Simulation summary

We ran r2SCAN with HSE06 band edges on a Ti2AlC contact to 6H-SiC(0001) (remark: this method failed its lab check) and found that its n-type barrier height is 0.76 eV and its p-type barrier height is 2.15 eV.

We ran r²SCAN on Tl on GaN(000-1) and found that its interface energy E_int is 1.61 J/m^2.